Computed values

Formula & Symmetry & Case & Method & Remark & Result & measured \\
\hline
Ba3NiO4 & R-3c & - & DFT-PBEsol & - & computed HOMO-LUMO gap 0.591 eV & - \\
Ta3In & Pm-3n & neutral Ta vacancy, 32-atom cell, Ta-rich & PET-MAD-S 1.6 (machine-learned potential) & - & defect formation enthalpy ΔHf 2.46 eV & - \\
YScIn6 & P4/mmm & Pb substituting for In (next to 8 In and 4 Y), 1 in 24 & MS-B86bl & - & density of states within about 0.4 eV of the Fermi energy 0.420 states/eV per atom & - \\
Sr4ZnIn & P4/mmm & (1 1 0) slab, 11.2 Å film & SevenNet-0 (machine-learned potential) & - & surface energy per unit area 0.26 J/m² & - \\
KCuBi2S4 & P21 & silver on the potassium site, 1 in 4 & DFT-PBEsol & - & substitution energy E_sub 2.85 eV & - \\
Mg3PtAl3Ge2 & P-62m & (10-10) surface, 11.7 Å film & DFT-PBEsol & - & surface energy per unit area 0.98 J/m² & - \\
La3Cu2Zn7 & C2/m & Au substituting for Cu, 1 in 6 & SCAN+rVV10 & doubtful: it includes the strain energy of another functional's geometry & substitution energy E_sub -0.92 eV & - \\
Ca3Cu2Al7 & C2/m & (100) surface, 13.5 Å film & DFT (LDA) & - & E_vac − EF 3.68 eV & - \\
Hf3TiS5Se3 & - & neutral Se vacancy (site 1 of 3) in a sheet, 36-atom cell, from the pure elements & DFT-r2SCAN & doubtful & defect formation enthalpy ΔHf 2.19 eV & - \\
Mg3RhGa2 & Immm & (001) surface, 7.7 Å film & DFT-HSE06 & doubtful: it includes the strain energy of another functional's geometry & surface energy per unit area 0.77 J/m² & - \\
CaRuCoSi2 & I-4m2 & neutral calcium-site vacancy, 25-atom cell, from the pure elements & r2SCAN+rVV10 & - & defect formation enthalpy ΔHf 3.96 eV & - \\
Ta2AuAl & P4/mmm & (110) surface, 8.1 Å film & DFT-PBEsol & - & density of states within about 0.2 eV of the Fermi energy 0.593 states/eV per atom & - \\
YbPtGe & Pnma & - & DFT-r2SCAN & - & lattice parameter along the a axis 7.020 angstrom; cell length b 4.370 angstrom; c-axis lattice parameter 7.477 angstrom; density ρ 12.76 g/cm^3; mean distance to the closest neighbouring atom 2.688 angstrom; shortest interatomic distance 2.543 angstrom & - \\
1T-tin(IV) selenide & P-3m1 & - & HSE06+D3 & - & lattice parameter along the a axis 3.813 angstrom; c-axis lattice parameter 6.339 angstrom & a = 3.81, c = 6.14 Å (single crystal) \\
Be3Cd12As2Se13 & I-4 & far pair & r2SCAN+D4 & doubtful: the moment doesn't fit the electron count, so bands are partly filled on this k-mesh & M_tot per cell 1.849 μ_B; largest local magnetic moment (spin contribution) 0.280 μ_B & - \\
Hf3Zr3Al2C2 & Cm & - & HSE12s & - & density of states within about 0.4 eV of the Fermi energy 0.472 states/eV per atom & - \\
CaLaSe2 & I41/amd & (001) surface, 17.8 Å film & DFT-PBEsol & - & surface energy per unit area 0.50 J/m² & - \\
Mg3Ir2Ag & P4/mmm & - & PET-OMat-S (machine-learned potential) & - & bulk modulus K 102 GPa & - \\
K3OBr & P4/mbm & (1 0 0) slab, 18.2 Å film & HISS & doubtful: it includes the strain energy of another functional's geometry & surface energy per unit area 0.29 J/m² & - \\
TaPt12Al3 & P4/mmm & neutral aluminum-site vacancy (site 2 of 2), 32-atom cell, from the pure elements & DFT-PBEsol & - & defect formation enthalpy ΔHf 3.65 eV & - \\
FePt2 & I4/mmm & - & MACE-MPA-0 (machine-learned potential) & - & mean atomic volume 14.6 Å³ per atom & - \\
Ba2MgAl3Ge4 & P-4m2 & neutral aluminum-site vacancy (4-fold site), 30-atom cell & SCAN & - & density of states within about 0.4 eV of the Fermi energy 0.181 states/eV per atom & - \\
Ca3Mg7Zn4 & C2/m & indium on the magnesium site (3-fold site), 1 in 21 & SevenNet-0 (machine-learned potential) & - & substitution energy E_sub -0.49 eV & - \\
La2GaSi3 & Fmmm & - & SG4 & - & ΔEf -0.78 eV atom⁻¹ & - \\
Pb5CdS6 & P-3m1 & (10-10) slab, 7.1 Å film & DFT (LDA) & - & E_vac − E_CBM 4.41 eV & - \\
BeCd3TeSe3 & R3m & - & DFT-PBEsol & - & hole effective mass (harmonic mean over directions) 0.281 m₀; modulus of rigidity (Hill average) 19.48 GPa; isotropic Young's modulus in the Voigt–Reuss–Hill (VRH) scheme 52.16 GPa; ω_max(Γ) of the simulation cell 426.6 cm-1; formation energy referenced to the P-43m phases of BeCd3Se4 and BeCd3Te4 12.34 meV atom⁻¹; Poisson's ratio from the Hill-averaged bulk and shear moduli 0.339 & - \\
Ti6PdSb & Pm-3 & - & PBEsol+DMFT & - & maximum dynamically screened moment of a d shell in the paramagnetic state 0.173 μ_B; maximum equal-time d-shell moment 1.679 μ_B; quasiparticle mass enhancement 1.213 & - \\
La3Pd2NiSn3 & P-62m & (10-10) slab, 13.1 Å film & optPBE-vdW & - & density of states within about 0.2 eV of the Fermi energy 0.544 states/eV per atom & - \\
InAl4P3Sb2 & R3m & - & DFT-r2SCAN & - & ΔEf -0.43 eV atom⁻¹ & - \\
Fe6CoNi5Pt2 & Amm2 & - & EAM (force field) & - & modulus of rigidity (Hill average) 58.52 GPa; isotropic Young's modulus in the Voigt–Reuss–Hill (VRH) scheme 157.8 GPa; ω_max(Γ) of the simulation cell 323.4 cm-1; Poisson's ratio from the Hill-averaged bulk and shear moduli 0.348; polycrystalline P-wave velocity 4.748 km s⁻¹; vt (polycrystal) 2.293 km s⁻¹ & - \\
Mg4Pt2PdAu & R-3m & - & DFT-PBEsol & - & lowest zone-center optical phonon frequency (negative if imaginary) 68.24 cm-1 & - \\
3R-silver indium oxide & - & iron on the indium site, 14.3% Fe & DFT-HSE06 & doubtful & computed width of the largest electronic gap close to EF 1.707 eV & undoped AgInO2 (α, delafossite, R-3m): band gap 1.92 eV \\